DFT (r2SCAN) predicts that Mg₂CoH₅(3 0 1) (space group I4mm) (ISPIN = 1) has a surface energy of 0.79 J/m^2.